{"compound": "MgO", "space_group": "Fm-3m", "system": "B on Mg's site next to interstitial H, charge +1, spin 1/2, about Cs symmetry, nucleus: Mg with 6 O at 2.03 to 2.12 Å and 1 B at 2.52 Å, 2.52 Å from the atom with the most spin, mean of 2 alike", "method": "HSE06 hybrid DFT", "remark": "this charge is never the stable one", "²⁵Mg NQCC [MHz]": -0.82, "Voronoi spin population of the atom [electrons]": 0.003, "l = 0 projected spin population in the atom's PAW sphere [electrons]": 0.001}